First-principles data

Within HSE06 hybrid DFT, a neutral vacancy on the Cu sublattice in BaCuBiTe3 (space group P-1) (36-site supercell) is found to have a calculated width of the largest electronic gap close to E_F of 1.174 eV and a calculated energy gap between occupied and unoccupied states of 0.000 eV.
Within r2SCAN meta-GGA, Zn substituting for Si in orthorhombic magnesium silicon nitride (sublattice concentration 1/8) is found to have a total spin magnetic moment of the cell of 2 μB and a largest local magnetic moment (spin contribution) of 0.383 μB.
Cd3HgSe4 (space group Pmc21) was studied in HSE06 hybrid DFT, where its calculated bandgap energy equals 1.08 eV.
The (010) surface of BiGaO3 (space group Pmc21) (5.9 Å film) was studied in DFT (PBEsol), where its calculated smallest valence-to-conduction band gap at the same k-point equals 2.175 eV.
Sn2Si5 (space group P1) was studied in DFT-LDA, where its density of electronic states g(E) within roughly 0.4 eV on either side of the Fermi level equals 0.112 states/eV per atom.
Within DFT (PBEsol), a neutral P vacancy (site 1 of 2) in K2P3 (space group Fddd) (40-atom cell) is found to have a calculated width of the largest electronic gap close to E_F of 0.543 eV and a calculated energy gap between occupied and unoccupied states of 0.229 eV.
The (100) surface of PdIn2 (space group I4/mcm) (6.5 Å film) was studied in DFT (PBEsol), where its surface formation energy equals 0.98 J/m^2.
Hf2ZrSnO8 (space group P-42m) was studied in Hartree-Fock, where its formation energy referenced to the P-43m phases of Zr3SnO8 and Hf3SnO8 equals -1.064 meV/atom.
Within DFT-LDA, Fe4PtNi (space group Pmmm) is found to have a density of electronic states g(E) within roughly 0.2 eV on either side of the Fermi level of 0.991 states/eV per atom, a spin polarization ratio near the Fermi energy of -51.81 % and a largest local magnetic moment (spin contribution) of 2.576 μB.
S substituting for O (next to 1 Mg and 3 Mo) in MgMo2O5 (space group Cmcm) (1 in 30) was studied in r2SCAN meta-GGA (remark: doubtful: the cells may differ in a second way, such as a distortion that only some of them made, so their differences needn't come from the stated change), where its density of electronic states g(E) within roughly 0.4 eV on either side of the Fermi level equals 0.329 states/eV per atom.
CsVCl6 (space group F-43m) was studied in BEEF-vdW (remark: doubtful), where its harmonic average of the effective mass of holes over crystal directions equals 3.082 m_0.
Li2SrCaMg2Si2N6 (space group C2) was studied in r²SCAN-L (remark: doubtful), where its electron effective mass m* equals 1.04 m_0.
Within DFT (PBEsol), LaPtAs (space group P-6m2) is found to have a formation energy from the elements of -1.31 eV atom⁻¹.
Within DFT (PBEsol), Zn substituting for Al in AgAlSe2O8 (space group C2/m) (sublattice concentration 1/4) is found to have a substitution energy E_sub of 4.75 eV.
In the lab, undoped AgAlO2 (β, cristobalite type) shows a band gap of 2.95 eV. Pd substituting for Al in AgAlO2 (space group P63/mmc) (1 in 8) was studied in DD-RSH-CAM (remark: doubtful), where its calculated width of the largest electronic gap close to E_F equals 2.072 eV and its calculated energy gap between occupied and unoccupied states equals 2.072 eV.
W substituting for Mo in Nb2MoCu (space group P4/mmm) (1 in 8) was studied in r2SCAN meta-GGA, where its lattice parameter along the a axis equals 3.260 Å, its c lattice constant equals 5.981 Å, its average nearest-neighbor distance at the 14-coordinate dopant site equals 2.934 Å and its relative change in volume per atom equals 0.090 %.
Sn substituting for In in Sc3InGaN5 (space group R3m) (1 in 4) was studied in r2SCAN meta-GGA, where its substitution energy E_sub equals 0.61 eV.
The (110) surface of Ir2Ni5Ga (space group Fmmm) (6.3 Å thin film) was studied in r2SCAN meta-GGA, where its net magnetization equals 0.58 μB per atom.
Br substituting for O (2-fold site) in YC3O6H3 (space group R3m) (sublattice concentration 1/12) was studied in LAK (remark: doubtful: it includes the strain energy of another functional's geometry), where its substitution energy E_sub equals 5.21 eV.
Co substituting for Fe in a sheet of Fe2NiTe2 (1 in 8) was studied in MACE-MPA-0 (machine-learned potential), where its substitution energy E_sub equals 0.01 eV.
Sn substituting for Al (12-fold site) in Co5Al6 (space group C2/m) (sublattice concentration 1/18) was studied in r2SCAN meta-GGA, where its lattice parameter along the a axis equals 6.887 Å, its lattice parameter b equals 12.07 Å, its c lattice constant equals 4.012 Å, its average nearest-neighbor distance at the 12-coordinate dopant site equals 2.695 Å and its relative change in volume per atom equals 1.606 %.
The (11-20) surface of Ta2TiSiC4 (space group P3m1) (8.2 Å thin film) was studied in DFT (PBEsol), where its calculated bandgap energy equals 0.00 eV.
The (001) surface of LaPdIn2 (space group Cmcm) (14.9 Å film) was studied in r²SCAN+D3(BJ)+SOC, where its density of electronic states g(E) within roughly 0.2 eV on either side of the Fermi level equals 0.545 states/eV per atom.
Within MACE-MPA-0 (machine-learned potential), Y2PdGa (space group Fm-3m) is found to have a formation energy from the elements of -0.73 eV atom⁻¹.
Hf2CSe (space group R3m) was studied in vdW-DF3-opt2 (remark: doubtful: it includes the strain energy of another functional's geometry), where its formation energy from the elements equals -1.24 eV atom⁻¹.
The (0001) surface of RuRh3 (space group P6_3/mmc) (8.6 Å thin film) was studied in r2SCAN meta-GGA, where its density of electronic states g(E) within roughly 0.2 eV on either side of the Fermi level equals 1.466 states/eV per atom.
H substituting for O (site 2 of 2) in Ba2Ir3O9 (space group I23) (sublattice concentration 1/18) was studied in r2SCAN meta-GGA, where its lattice parameter along the a axis equals 9.386 Å, its average nearest-neighbor distance at the 2-coordinate dopant site equals 1.780 Å and its relative change in volume per atom equals -2.104 %.
Within r2SCAN meta-GGA, a neutral interstitial H atom in TiWMn4 (space group F-43m) (pure-element reservoirs, 24-atom supercell) is found to have a defect formation enthalpy ΔH_f of 0.31 eV.
Within r²SCAN+D3(BJ), SnTeS4 (space group C2/m) is found to have a calculated bandgap energy of 0.76 eV.
RbSnCl2I (space group P-1) was studied in r2SCAN meta-GGA, where its lattice parameter along the a axis equals 6.339 Å, its lattice parameter b equals 7.160 Å, its c lattice constant equals 8.366 Å, its density ρ equals 3.609 g/cm3, its average nearest-neighbor distance equals 2.763 Å and its shortest interatomic contact equals 2.489 Å.
Within r2SCAN meta-GGA, ZnMnAsO (space group P4mm) (remark: doubtful) is found to have a density of electronic states g(E) within roughly 0.4 eV on either side of the Fermi level of 0.326 states/eV per atom.
Within PBEsol+DMFT, a thin film exposing the (001) face of Cr3Co (approximately 8 Å thick, {110} in cubic notation, with nickel replacing the outermost cobalt) is found to have a largest screened d-shell local moment in the paramagnetic phase of 2.377 μB and a maximum short-time (τ = 0) d-shell moment of 3.054 μB.